Computed values

crystal  symmetry  system  theory  remark  result
AgGaTeSe  Cc  (110) surface, ending in Ag over Te, from the bulk band edges  hybrid DFT (HSE06)  -  electron affinity χ 4.23 eV
Ba2As  #139  (101) face, a half layer of Ba termination above As  r2SCAN+rVV10  -  mean in-plane tensile surface stress -0.1 N/m
PbTlRbS2  #12  -  r2SCAN+rVV10  -  ΔEf -0.73 eV/atom
Gd2Si2O7  Pnma  (010) surface, ending in Gd over 2 O, from the bulk band edges  DFT (r2SCAN)  -  ionization potential 4.35 eV
cubic ruthenium diselenide  -  small electron polaron  DFT (r2SCAN)  no self-trapped carrier was found  self-trapping energy 0.00 eV
CuAu-ordered Ga0.5Al0.5N  -  N-on-Ga antisite  r2SCAN with HSE06 band edges  -  number of singly occupied orbitals in the +2 charge state 0.00; number of singly occupied orbitals in the +1 charge state 1; number of singly occupied orbitals in the 0 charge state 0.00; number of singly occupied orbitals in the -1 charge state 1; number of singly occupied orbitals in the -2 charge state 0.00
AuPt3Ba8  #166  -  r2SCAN+rVV10  -  layer thickness between outermost atomic planes 3.32 Å; lattice strain on going from bulk to free-standing monolayer 0.3 %; d_interlayer (bulk) 7.45 Å; minimum interatomic separation between neighbouring layers 4.80 Å
Se2S  #5  P-for-S substitution, optimal growth conditions for forming the defect  r2SCAN+rVV10 with HSE06 band edges  -  midgap formation energy 1.25 eV
Ba2MgSi2O7 (barium magnesium disilicate)  #15  Si-on-Mg antisite  r2SCAN with HSE06 band edges  -  trap level Et − Ev (+2/0) 4.81 eV; trap depth Ec − Et (+2/0) 1.44 eV
ordered Zr0.75Ti0.25Se2  #166  -  r2SCAN+rVV10  -  area-normalized exfoliation energy 17.1 meV/Å²; E_exfoliation 69 meV per atom; interlayer binding energy for an energetically more favourable stacking 19.7 meV/Å²; ionisation energy I of the free-standing layer 5.82 eV; depth of the monolayer conduction band minimum below the vacuum level 5.40 eV
Si (silicon)  -  substitutional As neighboring Cl in an interstitial position  hybrid DFT (HSE06)  -  binding energy of the complex (positive means attraction) for p-type limit, EF = Ev -0.33 eV; binding energy of the complex (positive means attraction) for EF = Ev + Eg/2 -0.11 eV; binding energy of the complex (positive means attraction) for n-type limit, EF = Ec 0.96 eV; binding energy of the complex (positive means attraction) for neutral defects 0.96 eV
BeGeN2  #33  Cr-for-Ge substitution  r2SCAN with HSE06 band edges  -  zero-phonon line (ZPL) for hole capture at q = -1 3.43 eV; reorganization energy for hole capture by the q = -1 defect 0.73 eV; mean phonon energy ħω for hole capture at q = -1 84 meV; lower limit on the Huang–Rhys factor for hole capture by a center of charge -1 8.7; ΔEb (classical, nonradiative hole capture, q = -1) 2.48 eV; emission maximum assuming radiative hole capture by a center of charge -1 2.70 eV